Calculations on a P atom (in ClP; bonded to Cl, and to 3 Ir of the surface) of reacted PCl3 (split into ClP (on Ir) and 2 × Cl (on Ir)) on bare Ir(111) (coverage 0.98 per nm²) with PBEsol ΔSCF on r2SCAN+rVV10 geometries (remark: not checked against measurements; other products may be lower) yield a work-function-corrected P 2p3/2 binding energy shift vs. P with 3 bonded Cl neighbours in PCl3 vapour (Φ of the adsorbate-free surface added) of -3.92 eV.